r2SCAN+U gives ZnFe2V3O11 (No. 2) a shear modulus G of 39 GPa and a Young's modulus of 103 GPa. r2SCAN+U+rVV10 predicts that Cs2FeAuCl6 (No. 139) has a shear modulus G of 11 GPa and a Young's modulus of 30 GPa. r2SCAN meta-GGA gives NiPd (No. 166) a shear modulus G of 80 GPa and a Young's modulus of 210 GPa. r2SCAN+rVV10 predicts that chalcopyrite CuAlSe2 has a shear modulus G of 31 GPa and a Young's modulus of 82 GPa.